According to HSE06 on r2SCAN geometries, an In atom (bonded to 5 O; 3.27 Å from the defect) at interstitial H (charge -1; as H on metal; nearest metals Zn at 1.8 Å, In at 2.0 Å, In at 2.4 Å, Ga at 2.7 Å and Ga at 2.7 Å) in InGaZnO4 (amorphous, quench rate = 3 K/ps) (remark: such values missed their lab check, which had only other elements; a learned potential made the glass; usually not the lowest form at this charge) has a ¹¹⁵In quadrupolar coupling constant C_Q of -224 MHz.

At the HSE06 on r2SCAN geometries level, an In atom (bonded to 6 O at 2.08 to 2.33 Å) in amorphous-phase In2O3 (defect-free quenched configuration #3) (remark: such values missed their lab check, which had only other elements; a learned potential made the glass; the sign means little, as η is near 1) shows a ¹¹⁵In quadrupolar coupling constant C_Q of -257 MHz.